Crystal  Symmetry  Case  Theory  Remark  Mean electron mass [electron masses]  observed
ordered AlSe₀.₅S₀.₅  No. 11  -  PBE+D3(BJ)  -  1.17  -
Ge₂As₂Te₅  No. 164  -  rev-vdW-DF2  -  0.08  -
cubic CdS  No. 216  biaxial ε_∥ = +3%, (111) plane  DFT-PBE  -  0.11  unstrained CdS (P63mc): electron mass = 0.2 m_e (at Γ)
ordered Ge₀.₁Si₀.₉  No. 160  -  GFN1-xTB (tight binding)  -  0.38  -
K₃TeF  No. 221  biaxial ε_∥ = -2.4%, (001) plane  DFT-PBE  -  0.28  -
W₃MoSe₄Te₄  No. 25  uniaxially strained by +1% along [001]  PBE+D3(BJ)  doubtful  0.60  -
CuBiO₂  No. 71  biaxial ε_∥ = -2.25%, (010) plane  DFT-PBEsol  -  0.35  -
BaCaZr₂O₆  No. 25  -  DFT-PBEsol  -  0.65  -
YScInN₃  No. 156  -  DFT-PBE  -  0.48  -
In₈TeSSe₆  No. 156  -  r²SCAN+rVV10  -  0.12  -
n = 2 Ruddlesden–Popper Sr₃Ti₂O₇  -  uniaxially strained by -0.8% along [110]  DFT-PBE  -  0.61  -
cubic PbZrO₃  No. 221  -  DFT-PBE  -  0.28  -
Sn₄S₂TeSe  No. 6  -  rVV10  -  0.33  -
ordered Ge₀.₂₅Si₀.₇₅O₂  No. 81  biaxial ε_∥ = +1.6%, (001) plane  DFT-PBE  -  1.06  -
high quartz (SiO₂)  -  (0001) biaxial strain, ε_∥ = -2.4%, ε_⊥ = 0  DFT-PBEsol  -  0.54  SiO2 (amorphous): electron mass = 0.5 m_e (film, tunnelling effective mass, thermally grown thin oxide, Fowler-Nordheim tunnelling)
W2Se3Te  P-3m1  -  DFT (LDA)  -  0.57  -